| compound | theory | remark | E<sub>m</sub> of the Be interstitial/interstitialcy along [001] [eV] | E<sub>m</sub> of the Be interstitial/interstitialcy along [1-20] [eV] |
|---|---|---|---|---|
| grain boundary diffusion of Be along the Σ5 (210)[001] symmetric tilt grain boundary in fcc Rh | DFT-PBEsol | the same calculation in r2SCAN missed its lab check | 1.84 | 2.56 |